1. CsCl-type RuAl(110) / 4 atomic planes of bcc W(110) / CsCl-type RuAl(110) junction, listed from the bottom up, matched at 2:4:2 surface cells, strained by up to 3.9%, close-packed rows parallel: r2SCAN (remark: an idealized interface) bottom RuAl net charge per area (Bader partitioning) 0.4 e/nm², Q_Bader/A of the W -0.7 e/nm², net Bader charge per unit area on the top RuAl 0.4 e/nm²